Within r²SCAN, NbPd9Y2 (P4/mmm) is found to have a bulk modulus K of 158 GPa.

Within r²SCAN, Fe6TaZr2 (P-3m1) is found to have a bulk modulus K of 154 GPa.

Na2Ni2(SO4)3 (C2/c) was studied in r2SCAN+U, where its bulk modulus K equals 71 GPa.

Al3H4NiO8 (P21) was studied in r2SCAN+U, where its bulk modulus K equals 146 GPa.

Within r2SCAN+rVV10, ordered Hg0.5Zn0.5Se (R3m) is found to have a bulk modulus K of 59 GPa.

wurtzite CoO (P63mc) was studied in r2SCAN+U, where its bulk modulus K equals 144 GPa. In experiments on CoO (Fm-3m), the bulk modulus is 180 GPa.

HgMn2Sn (C2/m) was studied in r2SCAN+rVV10, where its bulk modulus K equals 73 GPa.

Within r²SCAN, Sr8Ru4WTeO24 (P2/m) is found to have a bulk modulus K of 122 GPa.

Within r2SCAN+U+rVV10, CdGeMnO4 (Pnma) is found to have a bulk modulus K of 121 GPa.

Mn3SnTiV (P3m1) was studied in GGA-PBEsol, where its bulk modulus K equals 200 GPa.

Fe3GaGe2 (P6/mmm) was studied in r²SCAN, where its bulk modulus K equals 127 GPa.

Mn3Te4 (C2/m) was studied in r²SCAN, where its bulk modulus K equals 46 GPa.

Within r²SCAN, CrFe2LuO6 (R3) is found to have a bulk modulus K of 191 GPa.

ordered Mg0.25Hg0.25Zn0.5S (I-4) was studied in r²SCAN, where its bulk modulus K equals 68 GPa.

MgMoN6W2 (R3m) was studied in r²SCAN, where its bulk modulus K equals 319 GPa.

Within r²SCAN, As2Cu15O20 (C2/m) is found to have a bulk modulus K of 152 GPa.